With r2SCAN+rVV10, we obtain for monoclinic C14H12N2O2 (space group P21/c) an electron effective mass of 6.10 m₀.
With DFT (r2SCAN), we obtain for monoclinic Tl2Cu(CO3)2 (space group P21/c) an electron effective mass of 36.00 m₀.
Calculations on C16H16ClNO2S2 (space group Pc) with r2SCAN+rVV10 yield an electron effective mass of 5.60 m₀.
With r2SCAN+rVV10, we obtain for monoclinic BiPdScSe3 (space group P21/m) an electron effective mass of 0.57 m₀.
Calculations on monoclinic Sr8PtSi2O14 (space group C2) with DFT (r2SCAN) yield an electron effective mass of 3.90 m₀.
With DFT (r2SCAN), we obtain for hexagonal CsZnF3 (space group P63/mmc) an electron effective mass of 0.51 m₀.
Calculations on tetragonal MnInAlS4 (space group I-4) with DFT (r2SCAN) yield an electron effective mass of 1.00 m₀.
With DFT (r2SCAN), we obtain for orthorhombic Sr2C3 (space group Fdd2) an electron effective mass of 1.40 m₀.
With DFT (r2SCAN), we obtain for tetragonal SrSO4 (space group I41/a) an electron effective mass of 0.47 m₀.
With DFT (r2SCAN), we obtain for monoclinic MgGe2O5 (space group C2/c) an electron effective mass of 0.33 m₀.
Calculations on Cd4Te3O11(TeO3) (space group P-1) with DFT (r2SCAN) yield an electron effective mass of 0.74 m₀.
With r2SCAN+U, we obtain for monoclinic RbCoCrF6 (space group C2/m) an electron effective mass of 2.40 m₀.
With DFT (r2SCAN), we obtain for orthorhombic Na3POSe3 (space group Cmc21) an electron effective mass of 0.46 m₀.
With DFT (r2SCAN), we obtain for K4AgMg3F12 (space group Im-3m) an electron effective mass of 24.00 m₀.
With r2SCAN+rVV10, we obtain for rhombohedral Ca4CdSe5 (space group R-3m) an electron effective mass of 0.51 m₀.
With DFT (r2SCAN), we obtain for trigonal In2TeO6 (space group P321) an electron effective mass of 0.25 m₀.
With DFT (r2SCAN), we obtain for monoclinic Sr2Ca(BO3)2 (space group C2/m) an electron effective mass of 0.62 m₀.
Calculations on olivine-type LiLuSiO4 with DFT (r2SCAN) yield an electron effective mass of 0.53 m₀.
Calculations on orthorhombic Tl3PaS4 (space group Cmmm) with r2SCAN+rVV10 yield an electron effective mass of 2.40 m₀.
With r2SCAN+U, we obtain for monoclinic Sr2FeAuO6 (space group C2/m) an electron effective mass of 0.63 m₀.
Calculations on monoclinic Ba3Bi2Se6 (space group C2/m) with r2SCAN+rVV10 yield an electron effective mass of 0.44 m₀.
Calculations on ScCrTaO6 (space group P42nm) with r2SCAN+U yield an electron effective mass of 5.50 m₀.
With r2SCAN+rVV10, we obtain for orthorhombic Ba2MnZrS5 (space group Cmc21) an electron effective mass of 0.65 m₀.
With r2SCAN+rVV10, we obtain for monoclinic K3AcU2Te6 (space group C2/m) an electron effective mass of 0.44 m₀.